Formula	System	Method	Remark	log10 of the net turnover frequency in s⁻¹ at 150 °C, neglecting competing reactions	log10 of the net turnover frequency in s⁻¹ at 250 °C, neglecting competing reactions	log10 of the net turnover frequency in s⁻¹ at 350 °C, neglecting competing reactions
amorphous SiO$_2$ with 4.1 OH/nm²	reaction [C6H14Si]H* + RuO4 → [C6H14Si]ORuO2(OH)* at a full inhibitor layer of butyl(dimethylamino)dimethylsilane (bound by SiMe2(nBu)(NMe2) + H* → SiC6H15* + C2H7N; 2.1 per nm²), in-plane cell area 1.45 nm², pressure of the gas 10 Pa	transition-state theory on r2SCAN+rVV10	not checked against measurements; one patch of a glass that a learned potential made; the product can fall back, so it assumes a further step that takes 1 s; the slab has a lower form; with estimated vibrations	-4.1	-3.1	-3.1